Computed values

According to RPBE//r²SCAN+rVV10, the reaction PhPO3H2 → C6H6O3P* + H* (by O-H scission; PhPO3H2 = phenylphosphonic acid) on clean (0001) surface of ruthenium (lateral cell area: 1.01 nm²) (remark: r2SCAN+rVV10 missed its lab check on barriers) has a barrier height measured from the adsorbed state of 0.39 eV and a saddle-point energy relative to the isolated reactants of -0.40 eV.
At the HSE06-D3(BJ)//r²SCAN+rVV10 level, the reaction RuCpEt(CO)2 → Ru(C5H5)(CO)2* + Et* (RuCpEt(CO)2 = dicarbonyl(cyclopentadienyl)(ethyl)ruthenium) on amorphous WO3 with 4.1 OH per nm² (a model of tungsten's native oxide) (1.46 nm² cell) (remark: r2SCAN+rVV10 missed its lab check on barriers; from a constrained structure, not a true saddle; one patch of a glass that a learned potential made) shows a barrier height measured from the adsorbed state of 1.02 eV and a saddle-point energy relative to the isolated reactants of 0.07 eV.
At the ωB97M-V//r²SCAN+rVV10 level, the etch step *HfF5 + *O + HF(g) + HF(g) → *HfF5-F + *O-H + HF(g) (HF splitting its H-F bond over HfF5 and O, with a second HF as the proton's relay) on fluorinated monoclinic HfO2(-111), with 18.3 F per nm² (1.31 nm² cell) (remark: not checked against measurements; other bonds change too; the barrier may be largely the molecule's release from another site; the surface is metastable, as it has a lower form) shows a barrier height measured from the adsorbed state of 1.30 eV, a ΔETS (relative to the separated reactants) of -0.17 eV and a highest overall barrier between any state and a later state, with the desorption step counted of 1.60 eV.
According to HSE06-D3(BJ)//r²SCAN+rVV10, the reaction O-H* + SiH2(NEt2)2 → O-SiH2(NEt2)* + HNEt2 (first ligand exchange) on Si(100)-(2×1), with one OH and one H on each dimer, and every OH on the same side of the row (1.18 nm² cell) (remark: r2SCAN+rVV10 missed its lab check on barriers; crowded by its periodic images) has a ΔE‡ (from the adsorbed state) of 0.33 eV, an energy of the transition state above the separated reactants of -0.57 eV and a ΔE‡_rev (adsorbed products) of 0.88 eV.
According to optB88-vdW//r²SCAN+rVV10, the reaction Mo(C6H6)2 → Mo(C6H6)* + C6H6* on bare W(110) (1.13 nm² cell) (remark: r2SCAN+rVV10 missed its lab check on barriers; a higher saddle may lie on the way; crowded by its periodic images; the adsorbed molecule has a nearly broken bond) has a barrier height measured from the adsorbed state of 1.33 eV.
At the rev-vdW-DF2//r²SCAN+rVV10 level, the reaction O-H* + O-Mg(C5H5)* → (O)2Mg* + CpH (later ligand exchange; following O-H* + MgCp2 → O-Mg(C5H5)* + CpH; the grafted Mg is bonded to one O and two OH of the surface) on MgO(111) hydroxylated to 13.1 bridging OH per nm² (0.91 nm² slab cell) (remark: r2SCAN+rVV10 missed its lab check on barriers; no saddle was found) shows an E_act of 2.37 eV.
According to HSE06-D3(BJ)//r²SCAN+rVV10 with a ωB97M-V cluster correction, the etch step (*O)3SiCl + HCl(g) + H2O(g) → (*O)2SiCl2 + *OH + H2O(g) (HCl breaking the Si-O back bond, with H2O as the proton's relay) on amorphous SiO2 slab terminated with OH at an areal density of 4.1 nm⁻² (at the silicon atom originally bound to oxygen at 1.60, 1.62 and 1.64 Å and to chlorine at 2.04 Å, with the 1.64 Å bond being cleaved, 1.45 nm² slab model) (remark: r2SCAN+rVV10 missed its lab check on barriers; one patch of a glass that a learned potential made; one site of one small amorphous model; the reference surface relaxed to a lower form; the surface is metastable, as it has a lower form) has a barrier height ΔE‡ above the adsorbed pre-reaction complex of 1.19 eV, a ΔETS vs. isolated reactants of 0.25 eV and a ΔE‡_rev (adsorbed products → TS) of 1.84 eV.
At the HSE06-D3(BJ)//r²SCAN+rVV10 level, the reaction AsH3(g) → AsH2* + H* (dissociative adsorption) at neighbouring atoms of two dimers in one row (bare Ge and bare Ge) on adsorbate-free Ge(001)-(2×1) (2.56 nm² slab cell) (remark: r2SCAN+rVV10 missed its lab check on barriers) shows a ΔE‡ (from the adsorbed state) of 0.52 eV, an energy of the transition state above the separated reactants of -0.45 eV and a reverse activation barrier Ea(rev) of 1.15 eV.
According to rev-vdW-DF2 on r²SCAN+rVV10 geometries, the reaction Si-C + NH3 → Si-NH2 + H-C of one molecule with one Si-C bond in a-SiBCN containing 8 at.% H (Si28B24N54C8H10 cell) (avg. over 3 typical bond sites) (remark: barely checked against measurements; the glass is a bond-switching model; this glass's gap and easiest reactions may be those of defects; probably about 0.2 eV too low, to judge by coupled cluster on molecules; many such bonds gave no path; at some sites the attacked bond doesn't fully break; the search may have missed a lower form; at some sites a higher saddle may lie on the way; at some sites the H passes by way of another atom; at some sites it includes the molecule's move from another atom, where it may react more easily) has an activation energy relative to the molecule's lowest-energy state next to the bond of 2.71 eV.
According to RPBE//r²SCAN+rVV10, the reaction MeOH → OMe* + H* (dissociative adsorption) on (110) face of molybdenum with 0.5 monolayer of atomic oxygen in a (2×1) superstructure on threefold-coordinated hollow sites (1.12 nm² slab cell) (remark: r2SCAN+rVV10 missed its lab check on barriers) has a ΔE‡ (from the adsorbed state) of 0.40 eV, an energy of the transition state above the separated reactants of 0.33 eV and a reverse activation barrier Ea(rev) of 0.34 eV.
According to r²SCAN+rVV10, the reaction Si-N + H2O → Si-OH + H-N of one molecule with one Si-N bond in silicon-rich amorphous SiN:H containing 13 at.% hydrogen (modeled as Si52N56H16) (avg. over 3 typical bond sites) (remark: barely checked against measurements; the glass is a bond-switching model; probably about 0.2 eV too low, to judge by coupled cluster on molecules; many such bonds gave no path; at some sites the attacked bond doesn't fully break; at some sites it includes the molecule's move from another atom, where it may react more easily) has an activation energy relative to the molecule's lowest-energy state next to the bond of 1.90 eV.
According to rev-vdW-DF2//r²SCAN+rVV10, the reaction MoO2Cl* + H2 → (MoO2Cl·H2)* (with its H-H bond parted) on hydroxylated monoclinic ZrO2(-111), with 4.5 bridging OH per nm², carrying the product of O-H* + MoO2Cl2 → O-MoO2Cl* + HCl (lateral cell area: 1.33 nm²) (remark: not checked against measurements; the precursor's own reaction is doubtful) has a barrier height measured from the adsorbed state of 1.83 eV and a saddle-point energy relative to the isolated reactants of 1.68 eV.
At the RPBE//r²SCAN+rVV10 level, the etch step CHF3(g) → CHF (on 3 Ti) + 2 F (each on 3 Ti) (CHF3 breaking its C-F bond) on bare titanium (0001) facet (lateral cell area of 1.19 nm²) (remark: not checked against measurements; its electronic state is in doubt; r2SCAN+rVV10's magnetism here may be an artefact) shows a barrier height measured from the adsorbed state of 0.70 eV, a ΔETS (relative to the separated reactants) of 0.82 eV, a barrier height for the reverse reaction of 6.48 eV and an overall activation energy, taken as the largest climb from any state to a later one of 0.82 eV.
At the HSE06-D3(BJ)//r²SCAN+rVV10 level, the reaction O-H* + SiHCl3 → O-SiHCl2* + HCl on amorphous Al2O3 with 7.2 OH per nm² (1.11 nm² cell) (remark: r2SCAN+rVV10 missed its lab check on barriers; includes a surface proton's move; one patch of a glass that a learned potential made; other bonds change too; the slab has a lower form) shows a barrier height measured from the adsorbed state of 0.16 eV.
According to r²SCAN+rVV10, the reaction Si-H + CH3OH → Si-OCH3 + H2 of one molecule with one Si-H bond in hydrogenated amorphous silicon nitride (SiN:H) with 20% H (modelled as Si44N62H26) (at the bond with the lowest transition state found) (remark: barely checked against measurements; the glass is a bond-switching model; probably about 0.2 eV too low, to judge by coupled cluster on molecules) has an activation energy relative to the molecule's lowest-energy state next to the bond of 1.52 eV.
According to rev-vdW-DF2 on r²SCAN+rVV10 geometries, the reaction Si-Si + HF → Si-F + H-Si of one molecule with one Si-Si bond in hydrogenated amorphous silicon, with 10% H (modelled as H12Si108) (mean over 2 typical bonds) (remark: barely checked against measurements; a learned potential made the glass; probably about 0.2 eV too low, to judge by coupled cluster on molecules; many such bonds gave no path) has an activation energy relative to the molecule's lowest-energy state next to the bond of 0.53 eV.